one Rh atom on free-standing monolayer 1H-MoS2 with a vacancy of one Mo and three of its S neighbours (cut from the upper face), where it lands from above; r2SCAN+rVV10; Bader charge of Rh 0.04 e; Hirshfeld moment of Rh 0.04 μB; net spin moment 1 μB; shortest Rh-S distance 2.27 Å; shortest Rh-Mo distance 2.77 Å
adsorbate-free Rh(111), surface Rh atom (bonded to 9 Rh, and to S of the adsorbate; 0.1 Å above the adsorbate-free surface's top heavy atom; one of 2 alike) beside intact adsorbed SF4, coverage 1.01 per nm²; r2SCAN on r2SCAN+rVV10 geometries; Bader charge of Rh (ground state) 0.00 e; Bader charge of Rh (with the core hole, counting its charge) -0.11 e